Relaxed structures from a DFT study of Al on Nb's site at the 1/2⟨111⟩ edge dislocation in Nb (Im-3m)

They can include metastable forms and reference structures, such as a clean host or a free molecule. Learned potentials proposed many of the starting structures, and made any amorphous part.

The defect in the dipole's cell (AlNb413), relaxed in PBEsol with the first 234 atoms held:
414
Lattice="32.6508 0 0 0.5205 27.8185 -2.6723 0 0 8.0168" pbc="T T T"
Nb 3.41 17.716 -1.375
Nb 6.192 17.789 -1.361
Nb 11.879 22.409 -1.353
Nb 14.924 26.809 -1.356
Nb 11.954 26.943 -1.353
Nb 9.033 27.004 -1.351
Nb 8.995 17.804 -1.336
Nb 11.789 17.762 -1.32
Nb 3.279 22.367 -1.34
Nb 6.155 22.422 -1.344
Nb 9.017 22.437 -1.348
Nb 32.827 26.71 -1.335
Nb 3.171 26.859 -1.346
Nb 6.121 26.969 -1.348
Nb 3.302 5.685 -0.053
Nb 6.39 5.885 -0.086
Nb 30.233 0.993 -0.014
Nb 0.581 1.146 -0.026
Nb 15.481 1.141 0.003
Nb 3.584 1.307 -0.032
Nb 12.477 1.31 0.004
Nb 6.557 1.438 -0.029
Nb 9.505 1.443 -0.002
Nb 21.5 5.403 -0.008
Nb 24.36 5.384 -0.013
Nb 27.224 5.407 -0.016
Nb 18.624 5.462 0.002
Nb 30.104 5.469 -0.021
Nb 0.351 5.561 -0.037
Nb 15.724 5.557 0.021
Nb 12.765 5.692 0.037
Nb 16.091 10.279 -0.03
Nb 32.67 10.267 0.012
Nb 2.693 10.448 0
Nb 13.425 10.468 -0.014
Nb 5.356 10.669 -0.003
Nb 10.761 10.688 -0.009
Nb 8.059 10.792 -0.005
Nb 2.559 15.285 -0.034
Nb 5.293 15.411 -0.029
Nb 10.831 15.423 0.014
Nb 8.061 15.461 -0.008
Nb 2.405 20.04 -0.023
Nb 5.227 20.105 -0.019
Nb 8.063 20.132 -0.009
Nb 10.899 20.116 -0.001
Nb 2.25 24.59 0.007
Nb 5.172 24.683 -0.001
Nb 8.065 24.728 -0.011
Nb 10.952 24.707 -0.021
Nb 9.659 5.895 0.06
Nb 4.67 8.166 1.25
Nb 7.227 8.385 1.241
Nb 20.5 3.145 1.339
Nb 23.394 3.094 1.328
Nb 26.281 3.11 1.319
Nb 17.57 3.249 1.349
Nb 29.187 3.184 1.31
Nb 32.135 3.3 1.299
Nb 2.482 3.455 1.286
Nb 5.515 3.633 1.29
Nb 8.533 3.694 1.328
Nb 20.587 7.726 1.312
Nb 23.418 7.691 1.316
Nb 26.255 7.699 1.328
Nb 29.085 7.746 1.334
Nb 17.778 7.8 1.318
Nb 31.895 7.833 1.331
Nb 15.009 7.916 1.344
Nb 2.006 7.959 1.305
Nb 1.711 12.812 1.332
Nb 4.395 12.996 1.317
Nb 12.624 12.958 1.338
Nb 7.131 13.103 1.322
Nb 9.905 13.091 1.343
Nb 4.333 17.747 1.3
Nb 7.125 17.8 1.319
Nb 9.928 17.796 1.343
Nb 4.239 22.39 1.33
Nb 7.11 22.431 1.327
Nb 9.97 22.432 1.323
Nb 1.178 26.762 1.334
Nb 4.16 26.903 1.324
Nb 12.938 26.906 1.319
Nb 7.095 26.991 1.324
Nb 10.002 26.994 1.32
Nb 14.587 3.4 1.363
Nb 11.556 3.588 1.361
Nb 12.324 8.103 1.392
Nb 9.76 8.363 1.449
Nb 1.583 1.199 2.643
Nb 4.579 1.356 2.639
Nb 7.54 1.46 2.65
Nb 31.067 5.497 2.647
Nb 1.327 5.598 2.631
Nb 4.307 5.744 2.611
Nb 7.445 5.911 2.619
Nb 3.465 15.334 2.638
Nb 6.213 15.436 2.649
Nb 3.344 20.066 2.65
Nb 11.918 24.685 2.648
Nb 31.23 1.042 2.654
Nb 16.484 1.085 2.673
Nb 13.477 1.254 2.675
Nb 10.491 1.409 2.674
Nb 19.585 5.438 2.669
Nb 22.454 5.392 2.662
Nb 25.314 5.388 2.658
Nb 28.182 5.424 2.655
Nb 16.697 5.521 2.687
Nb 13.761 5.641 2.702
Nb 10.708 5.841 2.738
Nb 30.86 10.171 2.688
Nb 0.913 10.322 2.68
Nb 14.311 10.4 2.653
Nb 3.578 10.52 2.668
Nb 11.655 10.622 2.663
Nb 6.257 10.727 2.669
Nb 8.96 10.781 2.669
Nb 11.748 15.392 2.689
Nb 8.987 15.458 2.673
Nb 6.172 20.118 2.656
Nb 9.008 20.131 2.667
Nb 11.842 20.102 2.672
Nb 3.228 24.626 2.676
Nb 6.139 24.705 2.668
Nb 9.026 24.729 2.659
Nb 5.519 8.267 3.889
Nb 21.468 3.121 4.008
Nb 24.356 3.092 3.997
Nb 27.246 3.13 3.988
Nb 18.552 3.208 4.018
Nb 30.165 3.218 3.98
Nb 0.478 3.348 3.967
Nb 15.587 3.345 4.031
Nb 3.492 3.516 3.958
Nb 12.568 3.525 4.036
Nb 6.523 3.672 3.973
Nb 9.539 3.677 4.014
Nb 21.529 7.71 3.985
Nb 24.364 7.689 3.992
Nb 27.2 7.711 4.003
Nb 18.711 7.77 3.987
Nb 30.025 7.771 4.008
Nb 0.172 7.871 3.996
Nb 15.926 7.873 4.006
Nb 2.905 8.016 3.965
Nb 13.208 8.029 4.043
Nb 8.07 8.384 3.988
Nb 2.602 12.876 4
Nb 13.518 12.897 4.004
Nb 5.299 13.046 3.986
Nb 8.057 13.111 4.001
Nb 10.819 13.059 4.019
Nb 2.492 17.678 3.969
Nb 5.261 17.772 3.977
Nb 8.06 17.805 4
Nb 10.86 17.782 4.021
Nb 2.317 22.342 4.008
Nb 5.198 22.408 4.001
Nb 8.063 22.436 3.999
Nb 10.923 22.423 3.994
Nb 2.176 26.812 4.002
Nb 5.144 26.94 3.997
Nb 13.928 26.86 3.991
Nb 8.065 27.003 3.995
Nb 10.976 26.972 3.992
Nb 10.613 8.295 4.126
Nb 29.24 0.946 5.333
Nb 32.231 1.093 5.322
Nb 14.479 1.197 5.348
Nb 2.585 1.254 5.315
Nb 5.571 1.402 5.312
Nb 11.483 1.362 5.349
Nb 8.523 1.462 5.334
Nb 20.543 5.418 5.339
Nb 23.407 5.386 5.333
Nb 26.268 5.395 5.329
Nb 29.142 5.445 5.326
Nb 32.032 5.528 5.313
Nb 2.31 5.639 5.299
Nb 5.342 5.82 5.266
Nb 15.199 10.337 5.321
Nb 1.804 10.383 5.349
Nb 12.541 10.544 5.335
Nb 4.464 10.599 5.34
Nb 9.86 10.743 5.339
Nb 7.158 10.771 5.339
Nb 1.658 15.23 5.313
Nb 4.376 15.377 5.312
Nb 7.136 15.454 5.328
Nb 4.285 20.088 5.324
Nb 7.117 20.128 5.332
Nb 9.954 20.126 5.343
Nb 4.203 24.656 5.346
Nb 7.102 24.72 5.337
Nb 9.988 24.722 5.328
Nb 12.888 24.658 5.317
Nb 17.661 5.49 5.352
Nb 14.746 5.596 5.37
Nb 11.752 5.76 5.393
Nb 8.58 5.912 5.356
Nb 31.768 10.217 5.36
Nb 9.91 15.445 5.353
Nb 12.66 15.353 5.362
Nb 1.266 24.55 5.356
Nb 31.147 3.257 6.648
Nb 1.477 3.4 6.634
Nb 4.504 3.579 6.631
Nb 3.794 8.084 6.621
Nb 6.368 8.347 6.551
Nb 22.432 3.104 6.676
Nb 25.318 3.097 6.667
Nb 19.529 3.174 6.687
Nb 28.215 3.155 6.657
Nb 16.581 3.294 6.699
Nb 13.58 3.459 6.709
Nb 10.547 3.64 6.699
Nb 7.53 3.692 6.659
Nb 19.647 7.746 6.658
Nb 22.473 7.699 6.658
Nb 25.31 7.691 6.669
Nb 28.143 7.726 6.677
Nb 16.848 7.834 6.669
Nb 30.961 7.8 6.679
Nb 1.093 7.912 6.66
Nb 14.101 7.968 6.701
Nb 8.903 8.386 6.742
Nb 0.82 12.751 6.68
Nb 3.497 12.938 6.667
Nb 11.725 13.014 6.689
Nb 6.211 13.083 6.66
Nb 8.982 13.107 6.681
Nb 11.458 8.194 6.768
Nb 22.569 17.101 -1.351
Nb 25.283 17.088 -1.369
Nb 27.955 17.228 -1.358
Nb 19.888 17.308 -1.351
Nb 30.628 17.416 -1.366
Nb 0.669 17.585 -1.377
Nb 23.865 21.846 -1.383
Nb 20.638 22.07 -1.411
Nb 17.657 22.247 -1.378
Nb 14.756 22.349 -1.363
Nb 20.94 26.456 -1.361
Nb 17.939 26.641 -1.363
Nb 17.234 17.496 -1.331
Nb 14.542 17.655 -1.319
Nb 27.114 22.007 -1.282
Nb 30.125 22.171 -1.312
Nb 33.044 22.276 -1.331
Nb 23.885 26.344 -1.341
Nb 26.832 26.408 -1.319
Nb 29.822 26.556 -1.325
Nb 21.834 19.559 -0.218
Nb 19.222 19.809 -0.053
Nb 21.441 0.847 -0.002
Nb 24.346 0.809 -0.006
Nb 27.266 0.872 -0.008
Nb 18.488 0.973 -0.002
Nb 21.574 10.049 -0.038
Nb 24.373 10.017 -0.02
Nb 27.172 10.045 0.003
Nb 18.806 10.136 -0.041
Nb 29.944 10.131 0.014
Nb 24.378 14.73 -0.025
Nb 21.62 14.758 -0.025
Nb 27.133 14.776 -0.008
Nb 18.927 14.945 -0.017
Nb 29.828 14.934 -0.018
Nb 16.253 15.129 0.002
Nb 32.511 15.112 -0.027
Nb 13.564 15.304 0.015
Nb 24.377 19.437 -0.011
Nb 29.536 19.786 0.018
Nb 32.265 19.928 -0.018
Nb 16.493 19.966 -0.007
Nb 13.716 20.061 0.001
Nb 22.884 24.121 -0.024
Nb 25.894 24.131 0.015
Nb 19.855 24.297 -0.047
Nb 28.932 24.299 0.03
Nb 16.831 24.494 -0.044
Nb 31.941 24.46 0.02
Nb 13.863 24.629 -0.03
Nb 26.917 19.563 0.091
Nb 20.696 12.44 1.294
Nb 23.453 12.368 1.306
Nb 26.223 12.382 1.328
Nb 28.972 12.479 1.34
Nb 17.978 12.587 1.302
Nb 31.68 12.633 1.339
Nb 15.3 12.768 1.318
Nb 23.472 17.052 1.309
Nb 26.155 17.124 1.322
Nb 20.797 17.229 1.316
Nb 28.847 17.292 1.316
Nb 18.128 17.438 1.334
Nb 31.52 17.479 1.302
Nb 1.575 17.632 1.296
Nb 21.728 21.967 1.258
Nb 18.653 22.194 1.289
Nb 31.11 22.208 1.348
Nb 1.356 22.311 1.337
Nb 15.716 22.318 1.305
Nb 12.837 22.394 1.317
Nb 24.869 26.344 1.342
Nb 21.927 26.402 1.317
Nb 18.941 26.582 1.309
Nb 30.827 26.609 1.344
Nb 15.93 26.756 1.313
Nb 15.449 17.607 1.35
Nb 12.712 17.732 1.355
Nb 25.001 21.884 1.357
Nb 28.143 22.068 1.366
Nb 27.829 26.457 1.353
Nb 22.647 19.448 2.525
Nb 22.506 10.03 2.64
Nb 19.725 10.1 2.631
Nb 16.989 10.227 2.637
Nb 25.312 14.703 2.643
Nb 22.541 14.754 2.642
Nb 19.82 14.875 2.646
Nb 0.756 15.174 2.643
Nb 20.104 19.741 2.597
Nb 17.412 19.92 2.642
Nb 20.868 24.226 2.628
Nb 17.832 24.438 2.623
Nb 14.846 24.592 2.637
Nb 22.413 0.828 2.67
Nb 25.315 0.82 2.667
Nb 19.48 0.925 2.668
Nb 28.249 0.907 2.663
Nb 25.308 10.023 2.661
Nb 28.102 10.066 2.68
Nb 28.035 14.824 2.661
Nb 30.724 14.992 2.65
Nb 17.148 15.071 2.668
Nb 14.465 15.249 2.684
Nb 27.748 19.654 2.73
Nb 30.436 19.846 2.666
Nb 0.536 19.969 2.652
Nb 14.645 20.034 2.672
Nb 23.884 24.092 2.664
Nb 26.912 24.177 2.697
Nb 29.943 24.357 2.7
Nb 32.933 24.509 2.686
Nb 25.164 19.467 2.839
Nb 22.804 21.844 3.947
Nb 19.645 22.149 3.946
Nb 21.612 12.413 3.968
Nb 24.377 12.364 3.989
Nb 27.145 12.409 4.007
Nb 18.879 12.534 3.971
Nb 29.88 12.523 4.014
Nb 16.191 12.706 3.984
Nb 32.574 12.693 4.01
Nb 24.375 17.045 3.982
Nb 21.675 17.172 4.002
Nb 27.073 17.175 3.989
Nb 19.021 17.374 3.999
Nb 29.739 17.356 3.979
Nb 32.416 17.533 3.972
Nb 16.342 17.553 4.015
Nb 13.627 17.697 4.028
Nb 29.155 22.13 4.031
Nb 32.077 22.247 4.018
Nb 16.683 22.286 3.964
Nb 13.793 22.371 3.986
Nb 22.913 26.359 3.996
Nb 25.847 26.369 4.024
Nb 19.947 26.513 3.982
Nb 28.824 26.507 4.024
Nb 16.935 26.698 3.984
Nb 31.83 26.663 4.014
Nb 26.134 21.962 4.052
Nb 20.908 19.673 5.217
Nb 23.381 0.812 5.341
Nb 26.288 0.84 5.339
Nb 20.464 0.882 5.343
Nb 17.49 1.027 5.345
Nb 23.439 10.023 5.318
Nb 26.241 10.029 5.341
Nb 20.647 10.07 5.304
Nb 17.895 10.182 5.305
Nb 23.461 14.731 5.316
Nb 20.725 14.839 5.313
Nb 26.218 14.758 5.333
Nb 28.932 14.876 5.331
Nb 18.038 15.007 5.333
Nb 31.615 15.053 5.32
Al 23.489 19.34 5.271
Nb 18.29 19.874 5.31
Nb 31.331 19.886 5.334
Nb 1.472 20.005 5.322
Nb 15.582 19.999 5.338
Nb 12.778 20.085 5.346
Nb 21.885 24.144 5.298
Nb 18.834 24.375 5.294
Nb 15.831 24.548 5.305
Nb 29.024 10.099 5.356
Nb 15.363 15.191 5.351
Nb 28.659 19.729 5.367
Nb 24.892 24.091 5.361
Nb 27.925 24.24 5.376
Nb 30.946 24.414 5.37
Nb 26.084 19.53 5.468
Nb 22.531 12.385 6.642
Nb 19.784 12.485 6.639
Nb 25.3 12.374 6.666
Nb 28.06 12.441 6.682
Nb 17.084 12.644 6.652
Nb 30.782 12.576 6.686
Nb 14.41 12.831 6.668

The defect in the dipole's cell (AlNb413), relaxed in PBEsol with the first 233 atoms held:
414
Lattice="32.6508 0 0 0.5205 27.8185 -2.6723 0 0 8.0168" pbc="T T T"
Nb 3.41 17.716 -1.375
Nb 6.192 17.789 -1.361
Nb 11.954 26.943 -1.353
Nb 9.033 27.004 -1.351
Nb 8.995 17.804 -1.336
Nb 3.279 22.367 -1.34
Nb 6.155 22.422 -1.344
Nb 9.017 22.437 -1.348
Nb 32.827 26.71 -1.335
Nb 3.171 26.859 -1.346
Nb 6.121 26.969 -1.348
Nb 3.302 5.685 -0.053
Nb 6.39 5.885 -0.086
Nb 30.233 0.993 -0.014
Nb 0.581 1.146 -0.026
Nb 15.481 1.141 0.003
Nb 3.584 1.307 -0.032
Nb 12.477 1.31 0.004
Nb 6.557 1.438 -0.029
Nb 9.505 1.443 -0.002
Nb 21.5 5.403 -0.008
Nb 24.36 5.384 -0.013
Nb 27.224 5.407 -0.016
Nb 18.624 5.462 0.002
Nb 30.104 5.469 -0.021
Nb 0.351 5.561 -0.037
Nb 15.724 5.557 0.021
Nb 12.765 5.692 0.037
Nb 29.946 10.129 0.016
Nb 32.67 10.267 0.012
Nb 2.693 10.448 0
Nb 13.425 10.468 -0.014
Nb 5.356 10.669 -0.003
Nb 10.761 10.688 -0.009
Nb 8.059 10.792 -0.005
Nb 2.559 15.285 -0.034
Nb 5.293 15.411 -0.029
Nb 10.831 15.423 0.014
Nb 8.061 15.461 -0.008
Nb 2.405 20.04 -0.023
Nb 5.227 20.105 -0.019
Nb 8.063 20.132 -0.009
Nb 10.899 20.116 -0.001
Nb 2.25 24.59 0.007
Nb 5.172 24.683 -0.001
Nb 8.065 24.728 -0.011
Nb 10.952 24.707 -0.021
Nb 9.659 5.895 0.06
Nb 4.67 8.166 1.25
Nb 7.227 8.385 1.241
Nb 20.5 3.145 1.339
Nb 23.394 3.094 1.328
Nb 26.281 3.11 1.319
Nb 17.57 3.249 1.349
Nb 29.187 3.184 1.31
Nb 32.135 3.3 1.299
Nb 2.482 3.455 1.286
Nb 5.515 3.633 1.29
Nb 8.533 3.694 1.328
Nb 20.587 7.726 1.312
Nb 23.418 7.691 1.316
Nb 26.255 7.699 1.328
Nb 29.085 7.746 1.334
Nb 17.778 7.8 1.318
Nb 31.895 7.833 1.331
Nb 15.009 7.916 1.344
Nb 2.006 7.959 1.305
Nb 1.711 12.812 1.332
Nb 4.395 12.996 1.317
Nb 12.624 12.958 1.338
Nb 7.131 13.103 1.322
Nb 9.905 13.091 1.343
Nb 1.579 17.634 1.296
Nb 4.333 17.747 1.3
Nb 7.125 17.8 1.319
Nb 9.928 17.796 1.343
Nb 1.353 22.313 1.34
Nb 4.239 22.39 1.33
Nb 7.11 22.431 1.327
Nb 9.97 22.432 1.323
Nb 1.178 26.762 1.334
Nb 4.16 26.903 1.324
Nb 12.938 26.906 1.319
Nb 7.095 26.991 1.324
Nb 10.002 26.994 1.32
Nb 14.587 3.4 1.363
Nb 11.556 3.588 1.361
Nb 12.324 8.103 1.392
Nb 9.76 8.363 1.449
Nb 1.583 1.199 2.643
Nb 4.579 1.356 2.639
Nb 7.54 1.46 2.65
Nb 31.067 5.497 2.647
Nb 1.327 5.598 2.631
Nb 4.307 5.744 2.611
Nb 7.445 5.911 2.619
Nb 0.761 15.171 2.644
Nb 3.465 15.334 2.638
Nb 6.213 15.436 2.649
Nb 3.344 20.066 2.65
Nb 11.918 24.685 2.648
Nb 31.23 1.042 2.654
Nb 13.477 1.254 2.675
Nb 10.491 1.409 2.674
Nb 19.585 5.438 2.669
Nb 22.454 5.392 2.662
Nb 25.314 5.388 2.658
Nb 28.182 5.424 2.655
Nb 16.697 5.521 2.687
Nb 13.761 5.641 2.702
Nb 10.708 5.841 2.738
Nb 30.86 10.171 2.688
Nb 0.913 10.322 2.68
Nb 14.311 10.4 2.653
Nb 3.578 10.52 2.668
Nb 11.655 10.622 2.663
Nb 6.257 10.727 2.669
Nb 8.96 10.781 2.669
Nb 11.748 15.392 2.689
Nb 8.987 15.458 2.673
Nb 6.172 20.118 2.656
Nb 9.008 20.131 2.667
Nb 32.925 24.504 2.688
Nb 3.228 24.626 2.676
Nb 6.139 24.705 2.668
Nb 9.026 24.729 2.659
Nb 5.519 8.267 3.889
Nb 21.468 3.121 4.008
Nb 24.356 3.092 3.997
Nb 27.246 3.13 3.988
Nb 18.552 3.208 4.018
Nb 30.165 3.218 3.98
Nb 0.478 3.348 3.967
Nb 15.587 3.345 4.031
Nb 3.492 3.516 3.958
Nb 12.568 3.525 4.036
Nb 6.523 3.672 3.973
Nb 9.539 3.677 4.014
Nb 21.529 7.71 3.985
Nb 24.364 7.689 3.992
Nb 27.2 7.711 4.003
Nb 18.711 7.77 3.987
Nb 30.025 7.771 4.008
Nb 0.172 7.871 3.996
Nb 15.926 7.873 4.006
Nb 2.905 8.016 3.965
Nb 13.208 8.029 4.043
Nb 8.07 8.384 3.988
Nb 32.579 12.689 4.011
Nb 2.602 12.876 4
Nb 5.299 13.046 3.986
Nb 8.057 13.111 4.001
Nb 10.819 13.059 4.019
Nb 2.492 17.678 3.969
Nb 5.261 17.772 3.977
Nb 8.06 17.805 4
Nb 10.86 17.782 4.021
Nb 2.317 22.342 4.008
Nb 5.198 22.408 4.001
Nb 8.063 22.436 3.999
Nb 10.923 22.423 3.994
Nb 31.825 26.657 4.012
Nb 2.176 26.812 4.002
Nb 5.144 26.94 3.997
Nb 13.928 26.86 3.991
Nb 8.065 27.003 3.995
Nb 10.976 26.972 3.992
Nb 10.613 8.295 4.126
Nb 29.24 0.946 5.333
Nb 32.231 1.093 5.322
Nb 14.479 1.197 5.348
Nb 2.585 1.254 5.315
Nb 5.571 1.402 5.312
Nb 11.483 1.362 5.349
Nb 8.523 1.462 5.334
Nb 20.543 5.418 5.339
Nb 23.407 5.386 5.333
Nb 26.268 5.395 5.329
Nb 29.142 5.445 5.326
Nb 32.032 5.528 5.313
Nb 2.31 5.639 5.299
Nb 5.342 5.82 5.266
Nb 15.199 10.337 5.321
Nb 1.804 10.383 5.349
Nb 12.541 10.544 5.335
Nb 4.464 10.599 5.34
Nb 9.86 10.743 5.339
Nb 7.158 10.771 5.339
Nb 1.658 15.23 5.313
Nb 4.376 15.377 5.312
Nb 7.136 15.454 5.328
Nb 1.47 20.009 5.324
Nb 4.285 20.088 5.324
Nb 7.117 20.128 5.332
Nb 9.954 20.126 5.343
Nb 4.203 24.656 5.346
Nb 7.102 24.72 5.337
Nb 9.988 24.722 5.328
Nb 17.661 5.49 5.352
Nb 14.746 5.596 5.37
Nb 11.752 5.76 5.393
Nb 8.58 5.912 5.356
Nb 31.768 10.217 5.36
Nb 9.91 15.445 5.353
Nb 1.266 24.55 5.356
Nb 31.147 3.257 6.648
Nb 1.477 3.4 6.634
Nb 4.504 3.579 6.631
Nb 3.794 8.084 6.621
Nb 6.368 8.347 6.551
Nb 22.432 3.104 6.676
Nb 25.318 3.097 6.667
Nb 19.529 3.174 6.687
Nb 28.215 3.155 6.657
Nb 16.581 3.294 6.699
Nb 13.58 3.459 6.709
Nb 10.547 3.64 6.699
Nb 7.53 3.692 6.659
Nb 19.647 7.746 6.658
Nb 22.473 7.699 6.658
Nb 25.31 7.691 6.669
Nb 28.143 7.726 6.677
Nb 16.848 7.834 6.669
Nb 30.961 7.8 6.679
Nb 1.093 7.912 6.66
Nb 14.101 7.968 6.701
Nb 8.903 8.386 6.742
Nb 0.82 12.751 6.68
Nb 3.497 12.938 6.667
Nb 11.725 13.014 6.689
Nb 6.211 13.083 6.66
Nb 8.982 13.107 6.681
Nb 11.458 8.194 6.768
Nb 22.566 17.088 -1.371
Nb 19.898 17.287 -1.363
Nb 30.623 17.422 -1.364
Nb 0.666 17.585 -1.375
Nb 23.933 21.887 -1.353
Nb 20.718 22.03 -1.415
Nb 17.679 22.237 -1.385
Nb 11.88 22.414 -1.353
Nb 14.755 22.352 -1.364
Nb 20.937 26.445 -1.354
Nb 17.945 26.636 -1.362
Nb 14.934 26.809 -1.356
Nb 25.245 17.091 -1.34
Nb 27.95 17.228 -1.348
Nb 17.227 17.493 -1.338
Nb 14.536 17.652 -1.32
Nb 11.786 17.76 -1.319
Nb 27.136 22.011 -1.29
Nb 30.133 22.166 -1.318
Nb 33.043 22.277 -1.329
Nb 23.887 26.346 -1.333
Nb 26.84 26.419 -1.316
Nb 29.828 26.559 -1.324
Nb 21.76 19.497 -0.179
Nb 19.201 19.801 -0.07
Nb 24.343 0.813 -0.001
Nb 21.437 0.851 0.001
Nb 27.267 0.874 -0.006
Nb 18.49 0.97 -0.001
Nb 21.578 10.046 -0.039
Nb 24.376 10.021 -0.021
Nb 27.174 10.044 0.002
Nb 18.809 10.135 -0.043
Nb 16.092 10.277 -0.031
Nb 24.392 14.703 -0.036
Nb 21.627 14.787 -0.037
Nb 27.129 14.782 -0.008
Nb 18.921 14.927 -0.025
Nb 29.829 14.935 -0.018
Nb 16.25 15.128 -0.002
Nb 32.511 15.115 -0.025
Nb 13.561 15.3 0.014
Nb 29.524 19.792 0.009
Nb 32.256 19.928 -0.013
Nb 16.488 19.963 -0.026
Nb 13.71 20.065 0
Nb 22.89 24.111 -0.016
Nb 25.915 24.145 0.022
Nb 19.869 24.281 -0.046
Nb 28.944 24.305 0.03
Nb 16.844 24.489 -0.047
Nb 31.941 24.462 0.019
Nb 13.869 24.631 -0.033
Nb 24.283 19.467 0.136
Nb 26.868 19.576 0.096
Nb 20.699 12.444 1.29
Nb 23.455 12.371 1.305
Nb 26.226 12.388 1.327
Nb 28.973 12.478 1.34
Nb 17.979 12.583 1.299
Nb 31.68 12.634 1.34
Nb 15.299 12.765 1.315
Nb 23.464 17.056 1.31
Nb 26.162 17.129 1.325
Nb 20.776 17.23 1.324
Nb 28.844 17.294 1.314
Nb 18.121 17.431 1.326
Nb 31.516 17.48 1.305
Nb 15.434 17.603 1.344
Nb 21.783 21.882 1.254
Nb 18.667 22.194 1.273
Nb 15.717 22.324 1.295
Nb 12.834 22.397 1.317
Nb 21.928 26.389 1.324
Nb 18.952 26.564 1.313
Nb 30.83 26.612 1.345
Nb 15.937 26.752 1.314
Nb 12.705 17.733 1.356
Nb 25.12 21.934 1.371
Nb 28.164 22.081 1.368
Nb 31.103 22.207 1.352
Nb 24.866 26.355 1.351
Nb 27.832 26.466 1.355
Al 22.596 19.386 2.547
Nb 22.508 10.034 2.638
Nb 19.727 10.099 2.629
Nb 16.991 10.227 2.635
Nb 22.542 14.754 2.633
Nb 19.822 14.889 2.639
Nb 20.014 19.738 2.554
Nb 17.369 19.922 2.641
Nb 20.892 24.19 2.621
Nb 17.841 24.428 2.622
Nb 14.849 24.592 2.636
Nb 22.408 0.824 2.673
Nb 25.313 0.824 2.669
Nb 19.48 0.92 2.673
Nb 28.249 0.909 2.665
Nb 16.491 1.081 2.675
Nb 25.309 10.021 2.66
Nb 28.1 10.07 2.68
Nb 25.302 14.742 2.654
Nb 28.031 14.825 2.662
Nb 30.722 14.995 2.651
Nb 17.142 15.064 2.663
Nb 14.462 15.246 2.682
Nb 27.763 19.66 2.72
Nb 30.411 19.839 2.674
Nb 0.538 19.969 2.654
Nb 14.648 20.035 2.668
Nb 11.837 20.105 2.674
Nb 23.902 24.095 2.681
Nb 26.925 24.197 2.705
Nb 29.946 24.362 2.704
Nb 25.195 19.491 2.804
Nb 22.842 21.874 3.926
Nb 19.657 22.12 3.93
Nb 21.614 12.41 3.961
Nb 24.378 12.371 3.983
Nb 27.145 12.411 4.004
Nb 18.879 12.53 3.965
Nb 29.88 12.525 4.015
Nb 16.191 12.703 3.982
Nb 13.518 12.894 4.002
Nb 24.377 17.073 3.981
Nb 21.662 17.154 3.987
Nb 27.059 17.168 3.993
Nb 18.99 17.369 3.99
Nb 29.732 17.356 3.985
Nb 16.331 17.548 4.014
Nb 32.415 17.535 3.971
Nb 13.624 17.696 4.027
Nb 29.139 22.126 4.04
Nb 32.076 22.239 4.021
Nb 16.689 22.287 3.967
Nb 13.796 22.379 3.985
Nb 22.903 26.363 4.002
Nb 25.849 26.382 4.027
Nb 19.947 26.504 3.986
Nb 28.825 26.509 4.023
Nb 16.942 26.694 3.984
Nb 26.085 21.95 4.08
Nb 20.957 19.63 5.133
Nb 23.375 0.812 5.343
Nb 26.287 0.847 5.339
Nb 20.461 0.878 5.345
Nb 17.493 1.021 5.345
Nb 23.441 10.021 5.315
Nb 26.242 10.03 5.34
Nb 20.649 10.071 5.302
Nb 17.894 10.177 5.304
Nb 23.457 14.742 5.311
Nb 26.222 14.745 5.336
Nb 20.712 14.802 5.315
Nb 28.931 14.879 5.331
Nb 18.03 15.001 5.329
Nb 31.617 15.053 5.32
Nb 15.355 15.185 5.349
Nb 23.52 19.456 5.266
Nb 18.31 19.863 5.295
Nb 31.341 19.885 5.336
Nb 15.565 20.006 5.34
Nb 12.776 20.087 5.347
Nb 21.888 24.16 5.313
Nb 18.859 24.354 5.295
Nb 15.846 24.542 5.303
Nb 12.89 24.663 5.317
Nb 29.025 10.096 5.356
Nb 12.655 15.35 5.361
Nb 28.637 19.726 5.381
Nb 24.898 24.119 5.353
Nb 27.931 24.247 5.378
Nb 30.947 24.409 5.37
Nb 26.053 19.493 5.469
Nb 22.533 12.384 6.64
Nb 19.787 12.479 6.635
Nb 17.082 12.642 6.648
Nb 25.302 12.37 6.663
Nb 28.061 12.441 6.681
Nb 30.782 12.577 6.686
Nb 14.408 12.828 6.667
